zinc blende gallium arsenide (F-43m), Li interstitial neighboring a Zn-for-Ga substitution, charge 0, atom: Li with 4 As at 2.46 to 2.53 Å, 1 Zn at 2.79 Å and 5 Ga at 2.88 to 2.95 Å, part of the defect by PBEsol ΔSCF on r2SCAN geometries (remark: such values missed their lab check, which had only other elements; one k-point can split like atoms by about 0.3 eV; less sure, as charge may have moved towards the hole) -> Li 1s core-level binding energy shift relative to substitutional Li on the Ga site in charge state -2 2.44 eV
Al,H-codoped monoclinic Hf0.5Zr0.5O2 (P21/c) with Al on 3.12% of cation sites and H on 1.56% of anion sites, σ = 0, single SQS configuration, Zr16Hf15AlO63H by r2SCAN+rVV10 -> average Born effective charge of Al 3.38 e, average Born effective charge of Hf 5.15 e, average Born effective charge of Zr 5.23 e, average Born effective charge of O -2.59 e, average Born effective charge of H -0.89 e
H-terminated Si(110) (one H per surface Si atom), etch step (*Si)(*SiH)2SiF + HF(g) + H2O(g) → (*Si)(*SiH)SiF2 + *SiH2 + H2O(g) (HF breaking the Si-Si chain bond, with H2O as the proton's relay), periodic slab with a lateral area of 1.25 nm² by r2SCAN+rVV10 (remark: this method missed its lab check on barriers; a lower path may exist) -> ΔE‡ relative to the adsorbed reactants 1.75 eV, transition-state energy minus the sum of the isolated reactant energies 0.91 eV, reverse activation energy relative to the adsorbed products 1.52 eV
GeSe2 (amorphous), one N2 molecule, most stable location in one simulation box, center-to-nearest-atom distance in undisturbed glass: 3.61 Å, shortest contact: N···Se 3.53 Å by rev-vdW-DF2 on r2SCAN+rVV10 geometries (remark: not checked against measurements; a learned potential made the glass) -> gas insertion energy E_ins (w.r.t. the free gas, negative for binding) -0.23 eV
monoclinic zirconia, H interstitial neighboring a Nb-for-Zr substitution, charge -1, spin 1/2, about C1 symmetry, nucleus: H with 1 Nb at 1.77 Å and 1 Zr at 2.25 Å, part of the defect, 1.77 Å from the atom with the most spin by HSE06 hybrid DFT -> isotropic hyperfine constant a of the ¹H nucleus -41.1 MHz, axial component b of the ¹H hyperfine tensor (with A∥ = a + 2b) 8.94 MHz, Voronoi spin population of the atom -0.004 electrons, s-orbital spin population in the atom's PAW sphere -0.011 electrons
a-InGaZnO (In:Ga:Zn = 2:3:1), O atom (bonded to 2 In and 1 Zn; 3.78 Å from the defect) at interstitial H (charge -1; as a hydroxyl; nearest metals Zn at 2.3 Å, Ga at 2.5 Å, In at 2.7 Å, In at 3.0 Å and Ga at 3.1 Å) by r2SCAN meta-GGA (remark: not checked against measurements; a learned potential made the glass; it may ionize in a larger cell; metals trap two of the electrons, and in HSE06 such forms are almost never as stable as charge +1; includes a lasting rearrangement of the glass; without the cell's charged background, about 0.2 eV higher per unit of positive charge; with the core hole its sign may differ) -> initial-state O 1s core-level binding energy shift relative to the O average in the defect-free film -0.71 eV, O 1s BE shift (initial state only, same atom, defective minus pristine) -0.43 eV
amorphous ternary oxide containing indium and zinc in a mole ratio of 1 to 2, O atom (neighbours Zn at 1.95 Å (which has 4 O), Zn at 2.00 Å (4 O), In at 2.06 Å (6 O), In at 2.31 Å (5 O)), defect-free, melt-quenched sample 1, broadened by 1 eV, energy scale aligned to the experimental peak of ZnO by r2SCAN with a full core hole (remark: not checked against measurements; a learned potential made the glass) -> oxygen K-edge photoabsorption cross section at peak 1 of 2 0.72 Mb, X-ray absorption cross-section σ at the 2nd of 2 O K-edge peaks 1.00 Mb
N_O near the a-SiO2/a-InGaZnO4 interface, 6.5 Å from interface 1 on the amorphous InGaZnO4 side by TASK (remark: one site in one model; a metastable level in HSE06; the glass itself may hold the carrier; the same calculation in HSE06 missed its lab check) -> thermodynamic transition level ε(0/-1) relative to the valence band maximum of amorphous InGaZnO4 0.88 eV
bare (010)-oriented β-Ga2O3 surface, N atom (in C2H6N; bonded to 2 C, and to Ga of the surface) of reacted SiH(NMe2)3 (split into C4H12N2Si (on Ga and O), H (on Ga) and C2H6N (on Ga)), coverage = 0.73/nm2 by HSE06 ΔSCF on r2SCAN+rVV10 geometries (remark: not checked against measurements; the surface is metastable, as it has a lower form; other products may be lower) -> E_B(N 1s) − E_B(N 1s, N bonded to 2 C and Si in gas-phase SiH(NMe2)3) -0.22 eV
α-phase AlF3(11-20), reaction Al(PMe3)2* + 3 F* → Al vacancy + AlF3(PMe3)2(g) at a top Al atom (originally bonded to 5 F), lateral cell area of 1.39 nm² by ωB97M-V//r2SCAN+rVV10 (remark: not checked against measurements; a state may be metastable) -> desorption energy of the volatile etch product 3.78 eV
surface reaction acac(ads) + O(ads) → CH3C(O)CHC(CH2)O(ads) + OH(ads) on Rh(100), acac: acetylacetonate by r2SCAN+rVV10//rev-vdW-DF2 (remark: not checked against measurements) -> reaction energy with each species adsorbed separately -0.58 eV
acetic acid adsorbed on bare TaC(100), coverage 0.78 per nm², intact by r2SCAN+rVV10 -> shortest O-Ta bond length between adsorbate and surface 2.04 angstrom, shortest C–C adsorbate–surface bond 1.55 angstrom, largest change in C–O bond distance upon adsorption 0.207 angstrom, largest C-C bond length change upon adsorption 0.016 angstrom, largest change in C–H bond distance upon adsorption 0.010 angstrom
N DB with three Al back bonds near the Al2O3/(0001) Al0.25Ga0.75N interface, 1.1 Å into the Al0.25Ga0.75N from interface 2, the N face, (000-1), of Al0.25Ga0.75N against Al2O3, total charge 0, reaction: N-H + H′2 → N-H′ + HH′ by HISS + transition-state theory with a kT/h prefactor (remark: one path at one site in one model; not checked against measurements) -> log₁₀ of the forward reaction rate (s⁻¹) including zero-point energy at 125 °C -13.8, log₁₀ of the forward reaction rate (s⁻¹) including zero-point energy at 400 °C -2.7, zero-point-corrected log10 of the reverse reaction rate in s⁻¹ at 125 °C -13.8, zero-point-corrected log10 of the reverse reaction rate in s⁻¹ at 400 °C -2.7
aluminum atom replacing selenium in a free-standing 1T-PtSe2 monolayer by rev-vdW-DF2 (remark: depends on the cell's size; a lower bound, as the guest's own compounds aren't counted; not checked against measurements) -> neutral dopant formation energy in Pt-rich conditions with fcc Al as the dopant reference 0.34 eV, neutral dopant formation energy in Se-rich conditions with fcc Al as the dopant reference 0.78 eV
N on Si's site near the interface of Si2N2O on Si(001), 3.9 Å into the Si from interface 1 by r2SCAN meta-GGA (remark: one site in one model; the same calculation in HSE06 missed its lab check) -> ε(0/-1) − E_VBM, Si 0.53 eV
the reaction Cu(hfac)(cod)* + O* → Cu(hfac)* + cyclo[CH(O)CH2CH2CHCHCH2CH2CH]* on Cu(111), cod: 1,5-cyclooctadiene, hfac: hexafluoroacetylacetonate by RPBE//rev-vdW-DF2 (remark: the saddle is only one stage's, and another may be higher; the barrier may be far too high, as the path may not begin at the reactant's lowest pose; DFT didn't follow the whole path) -> activation energy relative to the separately adsorbed reactants 2.52 eV
Ru2Al3 (I4/mmm), freestanding 1.86-nm-thick (101)-oriented thin film, 31 atomic planes, both surfaces truncated at the Al plane 0.58 Å above the next Al plane, current in the [010] direction at 300 K, site-projected within atomic spheres by r2SCAN meta-GGA -> fraction of the ballistic conductance carried by layer 1 from the top (Al) 0.7 %, fraction of the ballistic conductance carried by layer 2 from the top (Al) 1.5 %, fraction of the ballistic conductance carried by layer 3 from the top (Ru) 13.2 %, fraction of the ballistic conductance carried by layer 4 from the top (Ru) 5.6 %, fraction of the ballistic conductance carried by layer 5 from the top (Al) 0.7 %, fraction of the ballistic conductance carried by layer 6 from the top (Al) 0.4 %
amorphous ternary oxide containing indium and zinc in a mole ratio of 2 to 1, O atom (bonded to 3 In and 1 Zn; 3.78 Å from the defect) at interstitial H (charge +1; as a hydroxyl; nearest metals In at 2.6 Å, In at 2.7 Å, In at 2.7 Å, Zn at 2.8 Å and In at 2.9 Å) by HSE06 on r2SCAN geometries (remark: such values missed their lab check; a learned potential made the glass; includes a lasting rearrangement of the glass) -> C_Q(¹⁷O) 3.97 MHz
O vacancy near the interface of ZrO2/SiO2 on Si(001), interface 3, second contact of SiO2 with ZrO2, 2.7 Å into a-SiO2, Si/Zr coordination 1/1 by TASK (remark: one site in one model; the same calculation in HSE06 missed its lab check) -> ε(+1/0) − E_VBM, Si 0.24 eV
pristine Al(111), Si atom (in Cl2HSi; bonded to H and 2 Cl, and to Al of the surface) of reacted SiHCl3 (split into Cl2HSi (on Al) and Cl (on Al)), coverage = 0.91/nm2 by RPBE ΔSCF on r2SCAN+rVV10 geometries (remark: not checked against measurements; other products may be lower) -> work-function-corrected Si 2p3/2 binding-energy shift (φ of the adsorbate-free surface added) relative to Si coordinated by H and 3 Cl in the free SiHCl3 molecule -4.34 eV
β-Si3N4(0001) with 6.0 NH2 and 6.0 NH per nm², band of the N-H stretch of weakly hydrogen-bonded NH bonded to two Si (one mode per cell) at the reacting site after the step N-H* + N-HfCl3* → (N)2HfCl2* + HCl (earlier: HfCl4 binds at N-H and loses Cl as HCl), 1.5 nm² cell by rev-vdW-DF2 (remark: the product may have lower forms) -> mean bond length ⟨r⟩ of the stretching bonds 1.028 angstrom
amorphous ternary oxide containing indium and gallium in a mole ratio of 1 to 2, Ga atom (bonded to 5 O at 1.84 to 2.15 Å), melt-quench model no. 6, without defects by LAK on r2SCAN geometries (remark: such values missed their lab check; a learned potential made the glass) -> ⁷¹Ga quadrupolar coupling constant C_Q -30.9 MHz
hydroxylated (1-102)-oriented α-Al2O3 slab with 4.1 singly coordinated and 4.1 bridging OH groups per nm², surface Al atom (bonded to 5 O, and to O of the adsorbate; 1.6 Å below the adsorbate-free surface's top heavy atom; one of 2 alike) beside reacted acetylacetone (enol) (split into C5H7O2 (on Al) and H (on O)), coverage = 0.82/nm2 by PBEsol ΔSCF on r2SCAN+rVV10 geometries (remark: other products may be lower) -> binding energy offset of the aluminum 2p3/2 photoemission peak from the substrate's own peak 0.50 eV
free-standing (100) slab of polar orthorhombic (Pca21) HfO2 with 6 cation layers, 1×2 surface cell, polar axis c, bare, 1 Nb and 1 N replacing Hf and O respectively per 51 Å² cell, dopants one cation layer beneath the surface by r2SCAN+rVV10 (remark: this method missed its lab check; the doped film is only metastable; the doped film is only metastable with the dopants in the middle) -> segregation energy from the film center, negative if favorable -0.181 eV per Nb
the reaction BH3* → BH2* + H* on Mo(110) precovered with 4.5 N(CH3)2 per nm², 1.12 nm² cell by r2SCAN+rVV10//rev-vdW-DF2 (remark: not checked against measurements; the layer rearranges into a higher form than its reference, and a lower one may exist) -> reaction energy with each species adsorbed separately -0.38 eV
the reaction CH3OH* + Br* → CH3O* + HBr* on W(110) by harmonic transition-state theory on rev-vdW-DF2 (remark: this method missed its lab check on barriers) -> log₁₀(k_1/s⁻¹), forward step, per site with θ = 1 for each adsorbed reactant, T = 200 °C -0.1, log₁₀(k_1/s⁻¹), forward step, per site with θ = 1 for each adsorbed reactant, T = 300 °C 2.0, log₁₀(k_1/s⁻¹), forward step, per site with θ = 1 for each adsorbed reactant, T = 400 °C 3.6, log10 of the site-normalized backward rate constant in s⁻¹ at unit coverages, 300 °C 9.7
4H-silicon carbide (P63mc), Cr interstitial, in the energetically most favorable arrangement on its migration route by r2SCAN meta-GGA (remark: the supercell may bias an open shell's anisotropy; not checked against measurements) -> algebraically smallest eigenvalue of P_ij, the elastic dipole tensor, in the +1 charge state with E_F at the valence-band edge (positive if the crystal expands) 4.0 eV, elastic dipole P_mid (intermediate eigenvalue, positive for outward expansion of the crystal), charge +1, E_F = VBM 15.5 eV, highest principal component of the elastic dipole tensor, P_max (charge state +1, Fermi level at the valence band maximum, positive for expansion of the host) 15.5 eV
hydroxylated α-cristobalite SiO2(101) (4.9 OH/nm², single silanols), etch step (*NH)SiF2(CH3) + HF(g) + NH3(g) → *NH2 + NH3(g) + SiF3(CH3)(g) (HF breaking the last Si-N back bond, with NH3 as the proton's relay), periodic slab with a lateral area of 1.63 nm² by r2SCAN+rVV10 -> ZPE correction to the transition-state energy relative to the separated reactants 0.15 eV, zero-point vibrational energy (ZPVE) correction to the reaction energy, with reactants and products at infinite separation 0.07 eV
a Si vacancy near the interface of SiO2 on 4H-SiC(1-100), 1.0 Å into the 4H-SiC from interface 1, at a site bonded to 3 C + 1 O by TASK (remark: one site in one model; the defect moves or rebonds away from this site; includes a wider rearrangement of the stack; the same calculation in HSE06 missed its lab check) -> spacing of the (q/q−1) and (q+1/q) charge transition levels, U_eff = ε(q/q−1) − ε(q+1/q), at q = +1 -0.46 eV, spacing of the (q/q−1) and (q+1/q) charge transition levels, U_eff = ε(q/q−1) − ε(q+1/q), at q = 0 1.23 eV
short-circuited Ir(111)/Hf0.5Zr0.5O2(111)/Ir(111) capacitor with the film in the ferroelectric Pca2_1 phase, 6 cation planes thick, ordered alloy, fcc Ir strained to fit the film, abrupt single-domain model, polarization counted from cubic fluorite, with 1/2 N added for each outermost cation at its top interface, polarized away from the top interface by PBEsol on r2SCAN+rVV10 geometries (remark: not checked against measurements; includes any change in the interface's reconstruction) -> nitridation energy of the stoichiometric interface (relative to N2 at 0 K, uncorrected) 0.25 eV per N added
amorphous SiO_x (x = 1.75) in a supercell of composition Si40O70, one HF molecule, at one cell's bottleneck, in a ring of 7 Si and 5 O atoms, centred 2 Å from the nearest atom of the undisturbed glass, closest contact H to O 1.42 Å by PBE0-D3(BJ) on r2SCAN+rVV10 geometries (remark: not checked against measurements; the glass is a bond-switching model) -> activation energy for permeation, from the gas phase to the top of the easiest path through the glass 0.47 eV, diffusion barrier (highest point on the lowest-barrier path through the glass, relative to the lowest-energy site) 0.95 eV
cobalt disilicide (Fm-3m), (111) cleavage with Fe replacing Co atoms at the fracture plane, fluorite-type structure, 2.05 Fe per nm² (1 per 4 primitive surface cells), charge-neutral cell, cleaved between atomic planes 1.53 Å apart, Si-terminated on both sides by r2SCAN+rVV10 on r2SCAN geometries (remark: not checked against measurements) -> change in relaxed work of separation per Fe atom (bulk-to-surface segregation energy, negative if embrittling) -0.13 eV, relative change in relaxed W_sep vs. the pure crystal -1.1 %, relaxed work of separation W_sep (both surfaces combined) 3.80 J/m2